{"compound": "samarium palladium antimonide (SmPdSb₂)", "space_group": "P4/nmm", "system": "(102) face", "method": "r2SCAN", "workfunction [eV]": 4.14}
{"compound": "scandium molybdenum oxide (ScMo₂O₆)", "space_group": "P2₁/c", "system": "(101̄) face", "method": "r2SCAN", "workfunction [eV]": 5.25}
{"compound": "Nb2CAs MAX phase", "space_group": "P63/mmc", "system": "(10-10) surface", "method": "r2SCAN", "workfunction [eV]": 4.30}
{"compound": "(111) intermetallic La₅Pt₂ surface", "space_group": "C2/c", "method": "r2SCAN", "workfunction [eV]": 2.66}
{"compound": "scandium tantalum germanide (ScTaGe)", "space_group": "P4/nmm", "system": "(001) face", "method": "r2SCAN+rVV10", "workfunction [eV]": 2.68}
{"compound": "(331) intermetallic RuAuBe₂ surface", "space_group": "Fm3̄m", "method": "r2SCAN+rVV10", "workfunction [eV]": 4.98}
{"compound": "Mg2Pd3Au", "space_group": "P4/mmm", "system": "(103) surface", "method": "r2SCAN", "workfunction [eV]": 4.33}
{"compound": "(100) A15 Mo₃Pt surface", "method": "r2SCAN", "workfunction [eV]": 4.46}
{"compound": "(112̄2) WC-type vanadium(III) nitride surface", "space_group": "P6̄m2", "measured": "VN (Fm-3m): work function 3.56 eV", "method": "r2SCAN", "workfunction [eV]": 3.28}
{"compound": "niobium vanadium silicide (Nb₄V₂Si₅)", "space_group": "Ibam", "system": "(001) face", "method": "r2SCAN", "workfunction [eV]": 3.85}
{"compound": "hafnium aluminum nitride (Hf₅Al₃N)", "space_group": "P6₃/mcm", "system": "(112̄2) face", "method": "r2SCAN", "workfunction [eV]": 3.76}
{"compound": "SrZn5", "space_group": "P6/mmm", "system": "(11-20) surface", "method": "r2SCAN", "workfunction [eV]": 3.66}
{"compound": "rock-salt SnAs", "space_group": "Fm-3m", "system": "(110) surface", "method": "r2SCAN", "workfunction [eV]": 4.61}
{"compound": "(221) CsCl-type LaAg surface", "method": "r2SCAN", "workfunction [eV]": 2.76}
{"compound": "(110) intermetallic Ti₂V₂Ni surface", "space_group": "I4/mmm", "system": "NM calculation", "method": "r2SCAN", "workfunction [eV]": 4.34}
{"compound": "zirconium gallium carbide (Zr₃GaC)", "space_group": "Cmcm", "system": "(011) face", "method": "r2SCAN", "workfunction [eV]": 3.57}
{"compound": "PtZnGe", "space_group": "Pnma", "system": "(201) surface", "method": "r2SCAN", "workfunction [eV]": 4.65}
{"compound": "lanthanum titanium oxide (La₃TiO)", "space_group": "Pm3̄m", "system": "(110) face", "method": "r2SCAN+rVV10", "workfunction [eV]": 2.68}
{"compound": "(100) intermetallic BaHg₂Sn₂ surface", "space_group": "C2/m", "method": "r2SCAN", "workfunction [eV]": 3.06}
{"compound": "(113) TiCuSiAs surface", "space_group": "P4/nmm", "method": "PBEsol", "workfunction [eV]": 4.58}
{"compound": "(101̄1) intermetallic TiNb₄Mo₃ surface", "space_group": "R3̄m", "method": "PBEsol", "workfunction [eV]": 3.66}
{"compound": "Ru3Si", "space_group": "P4/mmm", "system": "(102) surface", "method": "r2SCAN", "workfunction [eV]": 5.12}
{"compound": "padmaite (BiPdSe)", "system": "(210) face", "method": "r2SCAN+rVV10", "workfunction [eV]": 4.69}
{"compound": "(111) intermetallic Ti₃Sn surface", "space_group": "Pm3̄n", "method": "r2SCAN", "workfunction [eV]": 3.78}
{"compound": "lanthanum bismuth oxide (La₃BiO)", "space_group": "Pm3̄m", "system": "(111) face", "method": "r2SCAN+rVV10", "workfunction [eV]": 3.23}
{"compound": "niobium selenide (Nb₅Se₂)", "space_group": "I4/mmm", "system": "(001) face", "method": "r2SCAN+rVV10", "workfunction [eV]": 4.14}
{"compound": "erbium manganese telluride (Er₆MnTe₂)", "space_group": "P6̄2m", "system": "(101̄0) face", "method": "r2SCAN", "workfunction [eV]": 3.02}
{"compound": "(111) intermetallic Mn₃Pt₅ surface", "space_group": "Cmmm", "method": "r2SCAN", "workfunction [eV]": 4.60}
{"compound": "(101̄0) intermetallic Cu₂Zn surface", "space_group": "P3̄m1", "method": "r2SCAN", "workfunction [eV]": 4.50}
{"compound": "(011̄2) intermetallic La₂Mn₂Co₁₅ surface", "space_group": "R3̄m", "method": "r2SCAN", "workfunction [eV]": 3.51}
{"compound": "erbium tungsten carbide (ErWC₂)", "space_group": "Pnma", "system": "(103) face", "method": "r2SCAN", "workfunction [eV]": 3.53}
{"compound": "(112̄0) intermetallic Ti₄V₃ surface", "space_group": "R3̄m", "method": "PBEsol", "workfunction [eV]": 4.50}